DFT results

[MS-B86bl] K2MnGeF6 [#148]: electron effective mass = 0.89 m_0
[DFT (r2SCAN)] C4H6N6O3 [#15]: calculated band-gap energy = 2.44 eV
[rVV10] C4H3BrN2 [#14], at 2 GPa (remark: without LO-TO splitting): maximum zone-center phonon frequency (no LO-TO splitting) = 3106 1/cm
[DFT (PBEsol)] Fe2Co5 [#71]: ΔH_f = 0.04 eV per atom
[hybrid DFT (HSE06)] YPdAl5 [#123] (remark: without LO-TO splitting): maximum zone-center phonon frequency (no LO-TO splitting) = 347 1/cm
[OFR2] Pt3Al5 [#65], on the lattice of Pt3Cu5: D(E) averaged from about 0.2 eV below to about 0.2 eV above E_F = 0.223 states/eV per atom
[DFT (PBEsol)] NiCoSi4 [#166]: D(E) averaged from about 0.4 eV below to about 0.4 eV above E_F = 0.205 states/eV per atom
[hybrid DFT (HSE06)] Co2Ni2Cu3 [#44], at 8 GPa: net magnetization = 0.74 Bohr magnetons per atom
[DFT (PBEsol)] Zr2PdMn3Al2 [#156]: volume = 16.0 Å3/atom
[DFT (r2SCAN)] Fe5RuPd4 [#65]: net magnetization = 1.72 Bohr magnetons per atom
[DFT (r2SCAN)] MgSi12, free-standing 2D crystal: mean nearest-neighbour distance = 2.299 Å, separation of the outermost nuclei along the surface normal = 4.173 Å, cell length a = 6.723 Å, Si-site bond length averaged over the 3 nearest neighbours = 2.241 Å
[DFT (PBEsol)] ordered Cd0.75Hg0.25S [#38], -1.5% biaxial strain in the (010) plane: hole conductivity effective mass (directional harmonic mean) = 0.227 m_0, median optical transition energy E_med = 4.881 eV, elastic strain energy = 3.200 meV atom⁻¹, average in-plane normal stress (+ tensile, − compressive) = -1.214 GPa